| formula | symmetry | functional | result |
|---|---|---|---|
| C3H10N10O2 | P-1, no. 2 | r2SCAN+rVV10 | calculated lowest direct bandgap 3.47 eV |
| KRe2O4F7 | P2/c, no. 13 | HSE | calculated lowest direct bandgap 4.80 eV; calculated band gap with SOC 4.73 eV; calculated direct band gap with SOC 4.73 eV |
| ordered Ba0.5Sr0.5Ga2O4 | Imm2, no. 44 | GW (G₀W₀@r2SCAN) | calculated lowest direct bandgap 5.86 eV; Z factor at the valence band edge 0.78; quasiparticle residue at the bottom of the conduction band 0.85; calculated band gap with SOC 5.86 eV; calculated direct band gap with SOC 5.86 eV |
| Cs2V3O8 | P4bm | HSE | calculated lowest direct bandgap 3.08 eV |